Calculated properties

* BaPb2Ti3O9 [Pm, No. 6], neutral Ba antisite on the Pb site (Ba_{Pb}) (site 1 of 2), 30-atom cell, from the pure elements: r²SCAN formation energy -4.33 eV
* CaPt3B [P-31m], neutral Ca interstitial, 30-atom cell, from the pure elements: GGA-PBEsol formation energy 4.31 eV
* CaAg6In6 [C2/m, No. 12], neutral interstitial C atom (C_{i}), 26-atom cell, from the pure elements: r2SCAN+SOC (remark: doubtful: it includes the strain energy of another functional's geometry) formation energy 3.32 eV
* Zr3Ru4Ga [R-3m], neutral Ga-on-Ru antisite (14-fold site), 32-atom cell, from the pure elements: PET-MAD-S 1.6 (machine-learned potential) formation energy 0.43 eV
* AgCu5P [P4/mmm], neutral Ag-on-Cu antisite (12-fold site), 28-atom cell, from the pure elements: HSE (remark: doubtful: it includes the strain energy of another functional's geometry) formation energy 0.22 eV
* LaIr2GeP [P4/nmm, No. 129], neutral Ir vacancy (V_{Ir}) (5-fold site), 30-atom cell, from the pure elements: optPBE-vdW (remark: doubtful: it includes the strain energy of another functional's geometry) formation energy 1.12 eV
* HfZrO4 [I41/a], neutral H interstitial, 24-atom cell, from the pure elements: DFT-LDA (remark: doubtful: it includes the strain energy of another functional's geometry) formation energy 2.33 eV
* Mg3Zn8Sn [P3m1, No. 156], neutral Zn antisite on the Mg site (Zn_{Mg}) (next to 3 Mg, 1 Sn and 12 Zn), 36-atom cell, from the pure elements: r²SCAN formation energy 0.72 eV
* Cs2PbF6 [P-3m1, No. 164], neutral interstitial Pb (Pb_{i}), 27-atom cell, from the pure elements: optPBE-vdW (remark: doubtful: it includes the strain energy of another functional's geometry) formation energy -1.17 eV
* CsNa2Bi [Pmmn, No. 59], neutral Na vacancy (V_{Na}), 32-atom cell, from the pure elements: HSE (remark: doubtful: it includes the strain energy of another functional's geometry) formation energy 1.34 eV
* CsRbTe3 [Cc], neutral Rb interstitial, 30-atom cell, from the pure elements: SevenNet-l3i5 (machine-learned potential) formation energy -0.67 eV
* AuAgBiSe3 [P2_1/m, No. 11], neutral Au antisite on the Bi site (Au_{Bi}), 24-atom cell, from the pure elements: optB86b-vdW (remark: doubtful: it includes the strain energy of another functional's geometry) formation energy 1.47 eV
* YNiZn11 [P-1], neutral Zn vacancy (next to 10 Zn), 26-atom cell, from the pure elements: WC (remark: doubtful: it includes the strain energy of another functional's geometry) formation energy 1.39 eV
* HfPdZn4 [P4/mmm], neutral Pd-on-Zn antisite (8-fold site), 24-atom cell, from the pure elements: HSE (remark: doubtful: it includes the strain energy of another functional's geometry) formation energy -0.51 eV
* Cd8Se7Te [Pm, No. 6], neutral Se antisite on the Cd site (Se_{Cd}) (site 5 of 6), 32-atom cell, from the pure elements: r2SCAN+SOC (remark: doubtful: it includes the strain energy of another functional's geometry) formation energy 3.12 eV
* In4Ga2N5As [P1, No. 1], neutral N vacancy (V_{N}) (site 4 of 5), 24-atom cell, from the pure elements: GGA-PBEsol formation energy 0.81 eV
* Ga5AlSb6 [Pm, No. 6], neutral Ga antisite on the Sb site (Ga_{Sb}) (site 3 of 6), 24-atom cell, from the pure elements: HSE (remark: doubtful: it includes the strain energy of another functional's geometry) formation energy 1.94 eV
* Nb3Mo3Al2C4 [P3m1, No. 156], neutral interstitial Al (Al_{i}), 48-atom cell, from the pure elements: optB88-vdW (remark: doubtful: it includes the strain energy of another functional's geometry) formation energy 2.36 eV
* CdAl2SnO6 [R3, No. 146], neutral Cd vacancy (V_{Cd}), 40-atom cell, from the pure elements: PET-OMat-S (machine-learned potential) formation energy 4.87 eV
* CaScPt2Al [I-4m2, No. 119], neutral Al antisite on the Ca site (Al_{Ca}), 25-atom cell, from the pure elements: GGA-PBEsol formation energy 1.55 eV
* La4CSe3 [P2/c], neutral La vacancy (next to 2 C and 4 Se), 32-atom cell, from the pure elements: PET-OMat-S (machine-learned potential) formation energy 2.68 eV
* CaPdRhGe2 [I-4m2, No. 119], neutral Rh antisite on the Ge site (Rh_{Ge}), 25-atom cell, from the pure elements: r2SCAN+SOC (remark: doubtful: it includes the strain energy of another functional's geometry) formation energy 1.13 eV
* Hf3TaSe8, neutral Se vacancy (site 1 of 4) in a sheet, 36-atom cell, from the pure elements: r²SCAN formation energy 2.94 eV
* Ti2Ir2In [P4/mbm, No. 127], neutral Ir vacancy (V_{Ir}), 40-atom cell, from the pure elements: r2SCAN+SOC formation energy 2.38 eV
* TiWCo4 [P-6m2], neutral Co vacancy (site 3 of 3), 36-atom cell, from the pure elements: MACE-MPA-0 (machine-learned potential) formation energy 1.71 eV
* WMo2AlN4 [P3m1], neutral H interstitial, 32-atom cell, from the pure elements: r2SCAN+SOC (remark: doubtful: it includes the strain energy of another functional's geometry) formation energy -0.49 eV
* MgRh3B [Pm-3m], neutral B-on-Rh antisite, 35-atom cell, from the pure elements: r²SCAN formation energy 0.38 eV
* PtAgF6 [R-3, No. 148], neutral Pt vacancy (V_{Pt}), 32-atom cell, from the pure elements: GGA-PBEsol formation energy 5.59 eV
* BaIr2BP [I4mm, No. 107], neutral B antisite on the P site (B_{P}), 25-atom cell, from the pure elements: GGA-PBEsol formation energy 1.08 eV
* PdAu9Ag2 [P4/mmm, No. 123], neutral Ag vacancy (V_{Ag}), 24-atom cell, from the pure elements: vdW-DF2 (remark: doubtful: it includes the strain energy of another functional's geometry) formation energy -0.68 eV
* Cs2Hg3Ge2S8 [P-1], neutral Ge vacancy, 30-atom cell, from the pure elements: r²SCAN formation energy 2.90 eV
* W7Mo [Im-3m, No. 229], neutral W vacancy (V_{W}) (next to 8 W), 32-atom cell, W-rich: HSE (remark: doubtful: it includes the strain energy of another functional's geometry) formation energy 4.16 eV